Compound; Space group; Case; Functional; Remark; Specific surface energy [J/m^2]
Ag4Al5; P-1; (100) surface, 12.1 Å film; hybrid DFT (HSE06); doubtful: it includes the strain energy of another functional's geometry; 0.96